Calculated properties

Rh2Ir (Pnma, orthorhombic) by HSE06 => density 16.16 g/cm³, energy relative to the most stable decomposition products 10 meV/atom
Li4Ag2PoTe2 (P-3m1, trigonal) by r2SCAN+D4 => density 5.47 g/cm³
BiMgAlS4 (P4/nnc, tetragonal) by HSE06, on the structure from r2SCAN => high-frequency dielectric constant (HSE06) 6.71
Ti2TeO6 (C2, monoclinic) by r²SCAN => ε_∞ (r2SCAN) 6.19
Ca5Al2Sb6 (Pbam) by r²SCAN => heat of formation -0.95 eV atom⁻¹
Cu4Sn11Te13 (P-3m1, trigonal) by r²SCAN => atomic volume 29.4 Å³/atom
Mg3GeTe4 (R-3m, rhombohedral) by r2SCAN+rVV10 => G 28 GPa, Young's modulus of elasticity 72 GPa
RbBa2TiO4F (I4/mcm) by r2SCAN, of the electrons alone, at long wavelengths => birefringence 0.102, real part of the refractive index 1.819
WSi (P-6m2, hexagonal) by Boltzmann transport at a constant relaxation time (r2SCAN's bands fitted to HSE06's, with spin-orbit coupling) => p-type N_v*K* at 600 K and a carrier density of 10²⁰ cm⁻³ 6.3
Fe3Rh2TeSe12 (P2_1/m, monoclinic), spin polarization neglected by r²SCAN => atomic volume 19.5 Å³/atom
Cs4PrDy2BiS8 (C2/m, monoclinic) by r²SCAN => atomic volume 30.2 Å³/atom
La2MgO4 (Pbcm) by r²SCAN => net magnetic moment μ 0.00 Bohr magnetons per atom
SbTe3 (R-3m, rhombohedral) by rev-vdW-DF2 => density 6.41 g/cm³, energy relative to the most stable decomposition products 20 meV/atom, electronic density of states at the Fermi level N(E_F) 0.00 per eV per atom
La3TaO7 (Pnma, orthorhombic) by r²SCAN => bulk modulus B 111 GPa
Co5Pt2 (C2/m, monoclinic), (112)-oriented surface by r²SCAN => electron work function 5.07 eV
strontium dioxide (Pa-3, cubic) by HSE06 => computed minimum vertical gap between the valence and conduction bands 5.18 eV